Crystal & Space group & Functional & Heat of formation [eV per atom] \\
\hline
TiOS & Cmmm & PBE & -2.01 \\